Q: What does mBEEF give for Zn substituting for Ag in MgAg2SiTe4 (I-42m) (1 in 8)?
A: The calculated maximum bandgap in the neighbourhood of the Fermi energy is 0.890 eV and the calculated HOMO-LUMO gap is 0.000 eV.

Task: estimate the SevenNet-0 (machine-learned potential) result for neutral Ga on the Sb site (Ga$_{Sb}$) (site 1 of 7) in Ga$_5$Al$_2$Sb$_7$ (#160) (supercell size: 42 atoms, reference: pure elements).
Answer: formation energy 0.61 eV

Task: estimate the r²SCAN result for a Co-for-Ru substitution (Co$_{Ru}$) in TiRu$_4$Al$_3$ (#139) (1/16 substitution).
Answer: average DOS within approximately ±0.4 eV of the Fermi level 0.633 states/eV per atom

Task: estimate the HSE06 result for a neutral vacant lithium site in RbLi2YCl6 (R-3, rhombohedral) (40 atoms/cell).
Answer: calculated maximum bandgap in the neighbourhood of the Fermi energy 6.505 eV, calculated HOMO-LUMO gap 0.000 eV, total magnetization of the cell 1 μB and maximum local spin moment 0.120 μB